DFT results

formula	system	functional	largest angle subtended at Si by Cl and S [degrees]
gaseous SiCl3(SH)⁻	doublet, anion of: trichloro(sulfanyl)silane	ωB97X-D3(BJ)	108